{"compound": "interstitial Mo in organosilicate glass (SiCOH), CH3/Si = 1/3", "system": "energetically preferred site of each cell, arithmetic mean over cells", "method": "PBEsol on r2SCAN geometries", "remark": "not checked against measurements; the glass is a bond-switching model", "transition level above valence band (+2/+1) [eV]": 2.05, "transition level above valence band (+1/0) [eV]": 3.01}
{"compound": "Cl on Se's site beside a vacancy of Se in the same plane in free-standing monolayer 2H-WSe2", "method": "r2SCAN+rVV10", "remark": "such values missed their lab check", "transition level above valence band (+1/0) [eV]": 0.63, "transition level below conduction band (+1/0) [eV]": 1.07, "transition level relative to the vacuum level (+1/0) [eV]": -4.72, "transition level above valence band (0/-1) [eV]": 1.55, "transition level below conduction band (0/-1) [eV]": 0.15, "transition level relative to the vacuum level (0/-1) [eV]": -3.79}
{"compound": "α-Al2O3", "space_group": "R-3c", "system": "Nb on Al's site, in its lowest form at each charge", "method": "DD-r2SCAN", "remark": "not checked against measurements", "transition level above valence band (+1/0) [eV]": 5.68, "pressure coefficient of the transition level's height above the valence band (+1/0) [meV/GPa]": 8, "pressure coefficient of the transition level's depth below the conduction band (+1/0) [meV/GPa]": 42}
{"compound": "zinc-blende GaP", "system": "gallium vacancy next to a phosphorus vacancy, ground-state structure at each charge state q", "method": "DFT (r2SCAN)", "remark": "not checked against measurements", "transition level above valence band (+1/0) [eV]": 0.18, "pressure coefficient of the transition level's height above the valence band (+1/0) [meV/GPa]": -18, "pressure coefficient of the transition level's depth below the conduction band (+1/0) [meV/GPa]": -1}
{"compound": "O at an interstitial site in low-density amorphous InGaZnO4, ρ = 4.75 g cm⁻³", "system": "at a site where it rests at charge 0 as a peroxide ion, with O bonded to Ga at 1.86 Å, and O bonded to Zn at 1.97 Å, In at 2.14 Å", "method": "hybrid DFT (HSE06)", "remark": "a learned potential made the glass; not checked against measurements, and a related check on crystals missed; one site in one model", "transition level above valence band (0/-2) [eV]": 1.64}
{"compound": "wurtzite AlN", "space_group": "P63mc", "system": "vacancy of N, net spin 1 μB at charge +2 and 0 μB at charge +1", "method": "hybrid DFT (HSE06)", "transition level above valence band (+2/+1) [eV]": 0.94, "transition level below conduction band (+2/+1) [eV]": 4.66}
{"compound": "vacancy–substitutional complex V_S–Fe_W in a freestanding 2H-WS2 sheet", "method": "r2SCAN+rVV10", "remark": "such values missed their lab check", "transition level above valence band (+1/0) [eV]": 0.14, "transition level below conduction band (+1/0) [eV]": 1.83, "transition level relative to the vacuum level (+1/0) [eV]": -5.81, "transition level above valence band (0/-1) [eV]": 1.38, "transition level below conduction band (0/-1) [eV]": 0.59, "transition level relative to the vacuum level (0/-1) [eV]": -4.57}
{"compound": "beta-Si3N4", "space_group": "P6_3/m", "system": "hydrogen interstitial", "method": "hybrid DFT (HSE06)", "remark": "a lower state may be missing; the host's gap may be too narrow", "transition level above valence band (+1/-1) [eV]": 3.32, "transition level below conduction band (+1/-1) [eV]": 2.45}
{"compound": "Zr_Se in free-standing monolayer 1T-ZrSe2", "method": "r2SCAN+rVV10 + spin-orbit coupling", "remark": "a carrier spreads over the cell; the same atoms are lower as another defect; such values missed their lab check", "transition level above valence band (+2/+1) [eV]": 0.32, "transition level below conduction band (+2/+1) [eV]": 0.37, "transition level relative to the vacuum level (+2/+1) [eV]": -5.52}
{"compound": "monoclinic ZrO2", "space_group": "P21/c", "system": "Re on Zr's site, net spin 1 μB at charge -4 and 0 μB at charge -5", "method": "DFT (r2SCAN)", "remark": "one charge is never the lowest (negative U); this method missed its lab check", "transition level above valence band (-4/-5) [eV]": 4.05, "transition level below conduction band (-4/-5) [eV]": 0.10}
{"compound": "zinc-blende BN", "system": "tantalum interstitial", "method": "G₀W₀@r2SCAN + r2SCAN relaxation energies", "remark": "a lower state may be missing; not converged with the cell's size; spin-orbit coupling matters here, and is left out; less sure for a partly filled d or f shell; an unsure finite-size correction; a charge may not be stable; the host's gap may be too narrow; not checked against measurements", "transition level above valence band (+2/+1) [eV]": 2.27}
{"compound": "monoclinic HfO2", "space_group": "P21/c", "system": "Sr on Hf's site", "method": "r2SCAN with HSE06 band edges", "remark": "a charge may not be stable; the carriers may be the host's own; the host's gap may be too narrow; the carriers probably lie mostly on the host's atoms", "transition level above valence band (+2/0) [eV]": 0.19, "transition level below conduction band (+2/0) [eV]": 5.49}
{"compound": "HfZrO4", "space_group": "P21", "system": "La on Zr's site, an ordered alloy", "method": "DD-RSH-CAM", "remark": "less sure for a partly filled d or f shell; this method missed its lab check", "transition level above valence band (0/-1) [eV]": 1.45, "transition level below conduction band (0/-1) [eV]": 5.29}
{"compound": "Al7BN8", "space_group": "Cm", "system": "carbon interstitial, ordered alloy", "method": "DD-RSH-CAM", "remark": "a lower state may be missing; this method missed its lab check", "transition level above valence band (+4/+2) [eV]": 1.93, "transition level below conduction band (+4/+2) [eV]": 3.99, "transition level above valence band (+2/0) [eV]": 3.23, "transition level below conduction band (+2/0) [eV]": 2.69}
{"compound": "diamond cubic Si", "space_group": "Fd-3m", "system": "substitutional carbon dopant next to the hydrogen interstitial, N↑ − N↓ equivalent to 0 μB at q = +1 and 1 μB at q = 0", "method": "HISS", "remark": "this method missed its lab check", "transition level above valence band (+1/0) [eV]": 0.35, "transition level below conduction band (+1/0) [eV]": 1.08}
{"compound": "Al2MgO4 spinel", "system": "sodium dopant on a magnesium site", "method": "hybrid DFT (HSE06)", "remark": "a lower state may be missing; the carriers may be the host's own; a charge may not be stable; the host's gap may be too narrow; not checked against measurements", "transition level above valence band (+1/0) [eV]": 0.62, "transition level below conduction band (+1/0) [eV]": 6.57}